DFT results

## monoclinic ZnIn5Te8 in C2
DFT (LDA) results
DOS within ~0.4 eV of EF: 0.398 states/eV per atom

## InPS in P21/m
DFT (LDA) results
DOS within ~0.4 eV of EF: 0.138 states/eV per atom

## Cu4Zn8Sn in C2/m, Hg substituting for Zn (14-fold site), 1 in 16
optB86b-vdW results
DOS within ~0.4 eV of EF: 0.293 states/eV per atom

## monoclinic W2As3 in C2/m
DFT (r2SCAN) results
DOS within ~0.4 eV of EF: 0.342 states/eV per atom